Computed values

Q: What does rev-vdW-DF2 with HSE06 band edges give for Ir on Ti's site in Pb2ZrTiO6 (R3m) (with the pure elements as reservoirs) (remark: not checked against measurements)?
A: The formation energy for E_F in the middle of the band gap is 7.58 eV and the preferred defect charge q with the electron chemical potential at mid-gap is -1 e.

Task: estimate the rev-vdW-DF2 result for the band of the Si-B stretch of BH2 bonded to Ge and Si (one mode per cell) at the reacting site after the step BH3(g) → BH2* + H* (at the two atoms of one dimer (bare Si and bare Ge)) on otherwise H-passivated Si(001)-(2×1) surface (2.4 nm² cell) (remark: other bonds also changed, which the equation doesn't show; the product may have lower forms).
Answer: d_avg of the bonds involved in the stretching mode 2.090 Å

Task: estimate the rev-vdW-DF2 result for CH2CHCHC(ads) on Ni2Al3(10-11) with Al termination (remark: this method missed its lab check).
Answer: ΔE_form (ref. CH4(g) and H2(g)) 3.34 eV

Task: estimate the r2SCAN+rVV10 result for sphalerite-structure GaN:(Li,Ta) with 8.33 at.% Li and 8.33 at.% Ta relative to all cations (stress-free, one quasi-random Ga40Li4Ta4N48 cell).
Answer: effective coordination number of Ga 3.9, average bond distance of Ga to its bonded neighbors 1.943 Å, effective coordination number of Ta 3.9, average bond distance of Ta to its bonded neighbors 1.939 Å, effective coordination number of Li 3.8 and average bond distance of Li to its bonded neighbors 2.026 Å

Task: estimate the HSE06 result for Mn on Hf's site in HfZrO4 (Pc) (polar orthorhombic phase, Hf and Zr in alternate (001) planes, charge -2, spin 5/2, about C1 symmetry, nucleus: Mn with 6 O at 2.09 to 2.34 Å, part of the defect and with the most spin).
Answer: spin-up minus spin-down electron count in the atom's Voronoi cell 4.668 electrons, s-projected spin magnetization within the atom's PAW sphere 0.020 electrons, p contribution to the site's PAW-sphere spin magnetisation 0.020 electrons and atomic d spin population ρ_d (PAW sphere) 4.548 electrons

Task: estimate the HSE06 on r2SCAN geometries result for an O atom (bonded to 2 Ga and 1 Zn; 3.08 Å from the defect) at interstitial H (charge -1; as H on metal; nearest metals Ga at 1.5 Å, Zn at 2.0 Å, Ga at 3.0 Å, Ga at 3.3 Å and Ga at 3.3 Å) in amorphous Ga-Zn-O with Ga:Zn = 5:1 (remark: such values missed their lab check; a learned potential made the glass; usually not the lowest form at this charge; includes a lasting rearrangement of the glass; the sign means little, as η is near 1).
Answer: electric quadrupole coupling constant C_Q of the O-17 nucleus -4.81 MHz

Task: estimate the r²SCAN result for nitrogen substituting for oxygen near the interface of amorphous Al2O3 on amorphous InGaZnO4 (2.7 Å into the amorphous InGaZnO4 from interface 2, at a site bonded to 1 Ga + 2 In + 1 Zn) (remark: one site in one model; one charge is only metastable; the glass itself may hold the carrier; the defect moves or rebonds away from this site; a nearby site is lower; a lower state of another sort isn't counted; includes a wider rearrangement of the stack; not converged with the cell's size; an unsure charge correction; the same calculation in HSE06 missed its lab check).
Answer: E_t − E_v (+4/+3), a-InGaZnO4 1.76 eV

Task: estimate the r2SCAN + T-matrix and Boltzmann transport result for La incorporated on the Al sublattice in AlSb (aluminum antimonide) (F-43m) (neutral, La relaxed off the site, like an interstitial beside a vacancy, 1e20 defects/cm³) (remark: this method missed its lab check; rough, as an atom is too loosely held to be harmonic).
Answer: avg. phonon-defect relaxation rate 1/τ_def (f = 0.5 THz) 0.40 ns⁻¹, avg. phonon-defect relaxation rate 1/τ_def (f = 1 THz) 30 ns⁻¹, avg. phonon-defect relaxation rate 1/τ_def (f = 1.5 THz) 93 ns⁻¹, avg. phonon-defect relaxation rate 1/τ_def (f = 2 THz) 86 ns⁻¹ and avg. phonon-defect relaxation rate 1/τ_def (f = 3 THz) 83 ns⁻¹

Q: What does r2SCAN+rVV10 give for one Kr atom in amorphous GeS2 (at one cell's lowest site, centred 3.7 Å from the nearest atom of the undisturbed glass, closest contact Kr to S 3.71 Å) (remark: not checked against measurements; a learned potential made the glass)?
A: The energy of solution from the gas phase (negative if energetically favourable) is -0.33 eV and the ΔZPE of dissolution is 0.00 eV.

Q: What does r²SCAN give for an O atom (bonded to 3 In; 3.68 Å from the defect) at an O vacancy (charge +2; the missing O was bonded to 4 In; nearest metals In at 2.2 Å, In at 2.4 Å, In at 2.7 Å, In at 2.7 Å and In at 3.3 Å) in amorphous In-Ga-O with In:Ga = 3:1 (remark: not checked against measurements; a learned potential made the glass; includes a lasting rearrangement of the glass; without the cell's charged background, about 0.2 eV higher per unit of positive charge; with the core hole its sign may differ)?
A: The O 1s binding energy shift without final-state effects, relative to the O average in the defect-free film is -0.05 eV and the O 1s BE shift (initial state only, same atom, defective minus pristine) is -0.07 eV.

Task: estimate the r2SCAN+rVV10//rev-vdW-DF2 result for the reaction HI* → H* + I* on Ru(0001) precovered with 1.3 PhEt per nm² (1.59 nm² cell, PhEt: ethylbenzene) (remark: the same calculation in rev-vdW-DF2 missed its lab check on clean surfaces' barriers).
Answer: transition-state energy relative to the adsorbed reactant 0.20 eV and activation barrier for the back reaction starting from separately adsorbed products 2.64 eV

Q: What does DD-RSH-CAM give for interstitial P in MgZn3Se4 (P-43m) (an ordered alloy) (remark: a lower state may be missing; the guest may have taken a host atom's site; this method missed its lab check)?
A: The charge-state transition level (+1/+3) referenced to the VBM is 0.72 eV and the charge-state transition level (+1/+3) under the CBM is 2.65 eV.

Q: What does RPBE give for diffusion of the F interstitial or interstitialcy along the (10-12) twin boundary in WC-type TaN (remark: not checked against measurements; may depend on the cell's width)?
A: The migration barrier along [10-1-1] is 3.48 eV, the excess migration barrier over bulk for the easiest direction is -1.73 eV and the migration barrier in the easiest direction minus the bulk's, plus the segregation energy is -4.90 eV.

Task: estimate the r²SCAN result for a N vacancy complexed with Be incorporated on the Ga sublattice in wurtzite gallium nitride (net spin 1 μB at charge +1 and 0 μB at charge 0) (remark: one charge is never the lowest (negative U); this method missed its lab check).
Answer: charge-state transition level (0/+1) referenced to the VBM 0.36 eV and charge-state transition level (0/+1) under the CBM 2.00 eV

Task: estimate the r2SCAN+rVV10 result for a Pca2_1 Hf0.5Zr0.5O2(111) ferroelectric capacitor with Rh(111) electrodes under short-circuit boundary conditions (6 cation planes thick, ordered alloy, fcc Rh strained to fit the film, abrupt single-domain model, polarization counted from cubic fluorite, with 1/2 H added for each outermost cation at its top interface, polarized away from the top interface) (remark: not checked against measurements; includes any change in the interface's reconstruction).
Answer: interface hydrogenation energy with respect to the stoichiometric interface and H2 at 0 K, with no corrections applied -0.25 eV per H added

Q: What does r2SCAN on HSE06 geometries give for Ga on Si's site next to Si on C's site in 4H-SiC (P63mc) (4H polytype, charge 0, spin 1/2, on the hexagonal site of Si and the quasi-cubic site of C, about Cs symmetry, nucleus: C with 3 Si at 1.86 to 1.87 Å and 1 Ga at 1.96 Å, 3.21 Å from the atom with the most spin, mean of 2 alike)?
A: The spin-up minus spin-down electron count in the atom's Voronoi cell is 0.072 electrons.

Task: estimate the RPBE on r2SCAN geometries result for an interstitial Pt atom in WC (tungsten carbide) (P-6m2) (remark: not checked against measurements; it pushes an atom of C off its site).
Answer: heat of solution of Pt from bulk platinum 11.48 eV

Task: estimate the TASK result for a Ga vacancy near the interface of HfO2 on GaN(0001) (3.5 Å into the GaN from interface 1, the Ga face, (0001), of GaN against HfO2, at a site bonded to 4 N) (remark: one site in one model; the same calculation in HSE06 missed its lab check).
Answer: Hubbard U of the defect level, U_eff, with q = -2 as the middle charge state 0.52 eV

Q: What does B3LYP-D4/C-PCM give for the transition state in the aqueous cleavage of the Ga-O bond of Ga(OH)2(H2O)-OZn(OH)(H2O)2 (a cluster model of an oxide of In, Ga, Zn or Sn, such as IGZO or ITO) by H3PO4 (3 further explicit waters, etchant at 1 mol/L, direct path with no adduct; at this point: Ga-O forms, Ga-O breaks and H transfer)?
A: The r(Ga–O_leaving) is 2.036 Å, the absolute value of the imaginary frequency is 760 1/cm, the gallium–oxygen separation along the forming bond is 2.100 Å and the angle between the forming bond and the leaving-group bond is 80 degrees.

Q: What does detailed balance with unit sticking on r2SCAN+rVV10//rev-vdW-DF2 give for Al(CH3CH(CH2)CH3)Cl2 adsorbed on Al/Ru-terminated RuAl(110) (remark: the same calculation in rev-vdW-DF2 missed its lab check on binding energies; the slab's lower magnetic state isn't used)?
A: The base-10 logarithm of the desorption rate constant in s⁻¹ at 200 °C is -12.0, the base-10 logarithm of the desorption rate constant in s⁻¹ at 300 °C is -6.7 and the base-10 logarithm of the desorption rate constant in s⁻¹ at 400 °C is -3.0.

Q: What does r2SCAN ΔSCF on r2SCAN+rVV10 geometries give for a C atom (bonded to 2 H and 2 C; one of 2 alike) of intact adsorbed Ru(EtCp)2 on hydroxylated monoclinic ZrO2(-111), with 4.5 bridging OH per nm² (coverage 0.75 per nm²) (remark: not checked against measurements)?
A: The core-level C 1s binding-energy shift (relative to C bonded to 2 H and 2 C in gaseous Ru(EtCp)2) is -0.50 eV, the initial-state part of the C 1s shift (relative to C bonded to 2 H and 2 C in gaseous Ru(EtCp)2) is 0.37 eV and the final-state (screening) part of the C 1s shift (relative to C bonded to 2 H and 2 C in gaseous Ru(EtCp)2) is -0.87 eV.

Q: What does RPBE on r2SCAN geometries give for interstitial Be in amorphous TiSi (relaxed from the largest voids, mean over sites) (remark: not checked against measurements; a learned potential made the glass)?
A: The incorporation energy with respect to bulk Be is 0.00 eV.

Q: What does r²SCAN give for an In atom (bonded to 6 O; to 5 O without the defect; 2.71 Å from the defect) at interstitial H (charge -1; as a hydroxyl; nearest metals In at 2.5 Å, In at 2.6 Å, In at 2.7 Å, In at 2.7 Å and In at 3.0 Å) in a-InGaZnO (In:Ga:Zn = 10:1:1) (remark: such values missed their lab check, which had only other elements; a learned potential made the glass; it may ionize in a larger cell; metals trap two of the electrons, and in HSE06 such forms are almost never as stable as charge +1; includes a lasting rearrangement of the glass)?
A: The ¹¹⁵In quadrupole coupling C_Q (eQV_zz/h) is 171 MHz and the η (EFG) is 0.65.

Task: estimate the r2SCAN-D4//ωB97X-D3(BJ) result for the gas-phase ligand exchange RhCl(CO)2 + GeH4 → RhH(CO)2 + GeH3Cl (remark: not checked against measurements).
Answer: ΔH_r(T = 298 K) 30.9 kJ/mol

Q: What does r²SCAN give for an O vacancy complexed with Y incorporated on the Al sublattice in sapphire (alumina) (in its lowest form at each charge) (remark: not checked against measurements)?
A: The relaxation volume of the defect with charge 0 is 9.5 Å^3, the biaxial strain coefficient of the formation energy, (001) plane, tensile strain positive, charge state q = 0 is -337 meV/%, the strain sensitivity of the defect formation energy under [100] uniaxial tensile stress, signed minimum over orientations (q = 0) is -125 meV/% and the highest slope of formation energy vs. tensile strain among defect orientations, uniaxial stress along [100], charge 0 is -113 meV/%.

Task: estimate the r²SCAN result for the Ti_Si defect near the polar-face SiO2/4H-SiC interface (1.3 Å into the 4H-SiC from interface 2, the C face, (000-1), of 4H-SiC against SiO2, at a site bonded to 4 C) (remark: one site in one model; one charge is only metastable; includes a wider rearrangement of the stack).
Answer: Fermi level above the 4H-SiC VBM at which charge states +2 and +1 have equal formation energy -1.16 eV

Q: What does HSE06 ΔSCF on r2SCAN+rVV10 geometries give for a C atom (bonded to H and 2 C; one of 3 alike) of intact adsorbed MgCp2 on fluorinated monoclinic HfO2(-111), with 18.3 F per nm² (coverage 0.76 per nm²) (remark: its lab check passed, but had no case like this; the surface is metastable, as it has a lower form; partly dissociated, with a bond stretched by over 18%; a bond of the surface opens; less sure, as electrons probably drifted into a level that the hole pulls down)?
A: The C 1s core ionization energy (relative to the vacuum level of the surface with no adsorbate, calibrated using one experimental peak) is 291.19 eV.

Task: estimate the optB88-vdW//rev-vdW-DF2 result for the reaction consuming 4 IrF6(g) and 10 SiH4(g) and releasing 5 SiF4(g), 18 H2(g) and 4 HF(g) per Ir4Si5(s) formed (remark: this method missed its lab check, putting depositions too far uphill).
Answer: ΔE_el for the reaction -55.36 eV, ΔG at 200 °C with each gas at 1 bar -62.27 eV, ΔG at 300 °C with each gas at 1 bar -63.65 eV and ΔG at 400 °C with each gas at 1 bar -65.08 eV

Q: What does r²SCAN give for a suspended (11-20)-oriented film, 1.13 nm in thickness, of MoP (molybdenum phosphide) (P-6m2) (7 atomic layers, with 5.6 Cl atoms/nm² adsorbed in an ordered layer on the top face, 300 K, current along [0001], by projection on atomic spheres) (remark: magnetic here, unlike the bulk, perhaps spuriously; functionals differ widely on its moments; the adsorbed atoms are so close that they probably repel and overlap)?
A: The proportion of the total ballistic conductance G_bal in the chlorine adlayer is 1.1 %, the fraction of the ballistic conductance carried by layer 1 from the top (Mo/P) is 17.0 %, the fraction of the ballistic conductance carried by layer 2 from the top (Mo/P) is 12.3 %, the fraction of the ballistic conductance carried by layer 3 from the top (Mo/P) is 12.7 %, the fraction of the ballistic conductance carried by layer 4 from the top (Mo/P) is 14.5 % and the fraction of the ballistic conductance carried by layer 5 from the top (Mo/P) is 10.9 %.

Task: estimate the PBEsol on HSE06 geometries result for S incorporated on the N sublattice complexed with C incorporated on the N sublattice in 2H-aluminum nitride (charge +1, spin 1/2, about Cs symmetry, nucleus: C with 4 Al at 1.94 to 2.03 Å, part of the defect and with the most spin).
Answer: carbon-13 contact hyperfine coupling 31.1 MHz, ¹³C anisotropic hyperfine parameter b (A∥ = a + 2b) 50.2 MHz and spin-up minus spin-down electron count in the atom's Voronoi cell 0.564 electrons

Task: estimate the rev-vdW-DF2 result for the band of the O-H stretch of OH bonded to Si (one mode per cell) at the reacting site before the step O-SiMe3* + ZnEt2 → O-ZnEt* + SiMe3Et (earlier: SiMe3(NMe2) binds at O-H and loses NMe2 as HNMe2) on α-cristobalite SiO2(101) slab bearing 4.9 single silanols (≡Si-OH) per square nanometer of surface (1.6 nm² cell) (remark: such values missed their lab check in r2SCAN+rVV10).
Answer: wave number (harmonic) 3653 1/cm

Task: estimate the CCSD(T)//ωB97X-D3(BJ) result for the gas-phase dissociative electron attachment e⁻ + TaCl4(NH2) → TaCl4⁻ + NH2 (remark: not checked against measurements; a ground state's spin is unsure).
Answer: thermochemical threshold at 0 K 1.85 eV